At the PBEsol level, Cs$_{3}$In$_{3}$P$_{2}$ (R-3m) shows a density of states within about 0.2 eV of the Fermi energy of 1.104 states/eV per atom.
According to SevenNet-l3i5 (machine-learned potential), SrZrSb (I4/mmm) (remark: without LO-TO splitting) has an ω$_{max}$(Γ) of 148 cm^-1.